Calculated properties

Mo on Pd's site in amorphous Pd80Si20, mean over sites | RPBE on r²SCAN geometries (remark: not checked against measurements; a learned potential made the glass; the electronic state varies in some hops; only 2 sites gave a value; sites were chosen for an easy hop of the host's atom) | barrier to jump into a neighbouring Pd vacancy: 0.35 eV